First-principles data

## GaAs(110), with one OH on each top Ga and one H on each top As, surface Ga atom (bonded to O and 3 As; 1.4 Å below the surface's top heavy atom; one of 6 alike)
PBEsol ΔSCF on r²SCAN+rVV10 geometries results
remark: its lab check passed, but had no case like this; the surface is metastable, as it has a lower form; its calibration, in a metal, may not carry over
EB(Ga 2p3/2) (E_vac = 0, calibrated to one experimental line): 1121.68 eV

## combined attack of HF and H3O⁺ on BF2–OSi(OH)3 with B–O bond rupture in water (molecular model of borosilicate glass), associative reaction path, 1 M etchant as a preformed complex, 3 added explicit waters
ωB97M-V/SMD//B3LYP-D4 results
remark: this method missed its lab check; rough, as its top isn't a saddle
in vacuo electronic energy contribution to the free energy of activation at 25 °C: -24.6 kJ mol⁻¹
solvation part of ΔG_act (continuum model, T = 25 °C): 106.0 kJ mol⁻¹
ΔZPE‡ at 25 °C: -12.1 kJ mol⁻¹
thermal enthalpy part of the Gibbs energy barrier at 25 °C: 4.9 kJ mol⁻¹
entropic barrier −TΔS‡ at 25 °C: -10.7 kJ mol⁻¹

## interstitial nitrogen within the layer of free-standing single-layer 2H-MoS2
dielectric-dependent range-separated hybrid r²SCAN results
remark: the same atoms are lower as another defect; such values missed their lab check
(0/+) CTL above the VBM: 0.41 eV
donor ionization energy (0/+): 2.34 eV
ε(+1/0) vs. vacuum: -6.25 eV
acceptor ionization energy (−/0): 1.96 eV
(−/0) CTL below the CBM: 0.79 eV
ε(0/-1) vs. vacuum: -4.70 eV

## Ge(100)-2×1 saturated with one OH and one H per dimer (OH groups aligned on one side of the row), band of the wag of CH2 bonded to C and N (mixed with the umbrella of CH3 bonded to C; 3 modes per cell) at the reacting site after the step O-H* + Hf(NEtMe)4 → O-Hf(NEtMe)3* + HNEtMe, 1.3 nm² per periodic cell
r²SCAN+rVV10 results
remark: the product may have lower forms
minimum harmonic wavenumber among the band's modes: 1366 cm⁻¹
harmonic wave number of the uppermost mode in the band: 1374 cm⁻¹

## monoclinic hafnium dioxide [P21/c, no. 14], Rh replacing Hf, charge -3, atom: Rh with 4 O at 1.99 to 2.10 Å and 1 Hf at 2.70 Å, part of the defect
PBEsol ΔSCF on r²SCAN geometries results
remark: such values missed their lab check, which had only other elements
Rh 3d core-level shift with respect to Rh_Hf in the -1 charge state: -2.88 eV

## reaction SiH4* → SiH3* + H* on Ni/Si-terminated NiSi(111) precovered with 1.9 acac per nm², 1.54 nm² cell, acac: acetylacetonate
RPBE//rev-vdW-DF2 results
remark: the reactant is unbound in this method, so this means little
forward barrier Ea,fwd, referenced to the adsorbed reactant: 0.37 eV

## antipolar orthorhombic (Pbca) ZrO2 with Ce on 6.25% of the cation sites, clamped to the polar phase's (111) plane at +2% biaxial strain, in its own lowest orientation, one quasi-random Zr30Ce2O64 cell
PBEsol results
remark: not checked against measurements
shortest edge length of the pseudo-cubic unit cell: 5.106 angstrom
intermediate edge length of the pseudocubic cell: 5.131 angstrom
longest edge of the pseudocubic cell: 5.305 angstrom

## first intermediate in the aqueous cleavage of the Si-H bond of Si(AsH2)(SiH3)(OH)-H (a cluster model of silicon with arsenic) by F⁻, 3 further explicit waters, etchant at 1 mol/L, associative path; at this point: adduct
ωB97M-V/SMD//B3LYP-D4 results
Si–H(leaving group) Wiberg bond index: 0.86
partial charge on the central Si from IAO population analysis: 1.01 e
leaving-hydrogen IAO charge: -0.20 e
WBI(Si–F, new bond): 0.39

## hydrogen interstitial (H_i) in a-In-Ga-Zn-O with In:Ga:Zn = 1:3:2, charge state -1, hydroxyl group, bonds O–Zn 1.98 Å, O–Ga 2.08 Å, O–In 2.21 Å, nearest H···O contact 1.47 Å
r²SCAN results
remark: a learned potential made the glass; this method's wavenumbers just missed their lab check
harmonic O–H stretch wavenumber: 2725 cm⁻¹
d(O–H): 1.016 angstrom
H Bader charge: 0.64 e

## amorphous In-Zn-O with In:Zn = 1:5, Zn atom (bonded to 5 O at 2.00 to 2.29 Å), quenched structure 2, no defects
LAK on r²SCAN geometries results
remark: such values missed their lab check; a learned potential made the glass
⁶⁷Zn quadrupolar coupling constant C_Q: 14.9 MHz

## OH-covered amorphous SiO2 (4.1 nm⁻²), etch step (*O)3SiF + HF(g) + H2O(g) → (*O)2SiF2 + *OH + H2O(g) (HF breaking the Si-O back bond, with H2O as the proton's relay), site with one Si atom initially bonded to one F (1.58 Å) and three O (1.60, 1.61, 1.63 Å), 1.45 nm² surface cell
r²SCAN+rVV10 results
remark: one patch of a glass that a learned potential made; one site of one small amorphous model; the reference surface relaxed to a lower form; the surface is metastable, as it has a lower form
ZPE correction to Ea (from the adsorbed state): -0.01 eV
zero-point energy correction to the transition-state energy, relative to the separated reactants: 0.16 eV
zero-point contribution to E_coads of both molecules before reaction: 0.17 eV
difference in zero-point vibrational energy between the separated products and the separated reactants: 0.09 eV

## the reaction Mo(NH3)(PF3)* → Mo(NH2)(PF3)* + H* on Mo/N-terminated β-Mo2N(001)
RPBE//rev-vdW-DF2 results
forward barrier Ea,fwd, referenced to the adsorbed reactant: 0.82 eV